Simulation summary

Q: What does r²SCAN give for rhombohedral CrN5Ti3V [R3m]?
A: The density of states within about 0.2 eV of the Fermi level is 0.459 states/eV per atom, the spin polarisation near the Fermi level is 15.25 % and the largest spin moment on one atom is 2.408 μB.

Task: estimate the GGA-PBEsol result for orthorhombic CoGeZr [Pnma] (-0.5% biaxial strain in the (001) plane).
Answer: computed band gap 0.00 eV

Task: estimate the r²SCAN result for rhombohedral AlO6Y3 [R3] (at 3 GPa).
Answer: electron effective mass 0.66 m_e

Q: What does MACE-MPA-0 (machine-learned potential) give for orthorhombic Al2As3In [Cmc21] (+1.5% uniaxial strain along [001], other dimensions held)?
A: The energy relative to the unstrained cell is 2.311 meV/atom and the uniaxial stress, positive in tension is 1.931 GPa.

Q: What does r²SCAN give for rhombohedral Ag3Ca4Ge [R-3m] (at 4.5 GPa)?
A: The density of states within about 0.2 eV of the Fermi level is 0.400 states/eV per atom.

Task: estimate the LAK result for tetragonal GePtSi [I-4] (remark: doubtful: it includes the strain energy of another functional's geometry).
Answer: energy relative to the P4/nmm order 20.10 meV/atom

Task: estimate the r²SCAN result for cubic BaGeHgSr [F-43m].
Answer: lattice constant a 8.006 Å, density 6.448 g/cm³ and mean distance to the nearest neighbour 3.467 Å

Task: estimate the GGA-PBEsol result for monoclinic HfNa2PbSe4 [P2/m].
Answer: lowest optical phonon at the zone centre (negative if imaginary) 42.03 cm⁻¹

Task: estimate the HSE result for tetragonal Cu2FePd [I-4m2].
Answer: density of states within about 0.2 eV of the Fermi level 0.265 states/eV per atom, spin polarisation near the Fermi level -23.74 % and largest spin moment on one atom 3.408 μB

Q: What does GGA-PBEsol give for cubic CdF6Nb [Fm-3m]?
A: The bulk modulus is 74 GPa.

Task: estimate the GGA-PBEsol result for tetragonal IrMn3 [I4/mmm] (+2.4% biaxial strain in the (001) plane, other dimensions held).
Answer: magnetic moment 0.45 μB/atom

Task: estimate the r²SCAN result for monoclinic FeNi2S4 [C2/m] (remark: doubtful: it relaxed to a cell whose proportions differ from the given one's by over 8%).
Answer: density of states within about 0.2 eV of the Fermi level 0.409 states/eV per atom, spin polarisation near the Fermi level -59.83 %, shear modulus (Hill average) 42.47 GPa, Young's modulus (Hill average) 108.2 GPa, largest spin moment on one atom 3.395 μB and Poisson's ratio (Hill average) 0.274

Task: estimate the HSE result for monoclinic FeMn2Ni8Pt [Cm] (+1.6% biaxial strain in the (100) plane).
Answer: computed band gap 0.00 eV

Q: What does DFT-LDA give for monoclinic Co4FeNi2Pd [Pm]?
A: The density of states within about 0.2 eV of the Fermi level is 1.085 states/eV per atom, the spin polarisation near the Fermi level is -70.45 % and the largest spin moment on one atom is 2.619 μB.

Q: What does GGA-PBEsol give for orthorhombic Al3Cu2HfNiSc2 [Amm2]?
A: The formation energy is -0.52 eV/atom.

Task: estimate the GGA-PBEsol result for orthorhombic PdPtS4 [Pca21].
Answer: volume 16.5 Å³/atom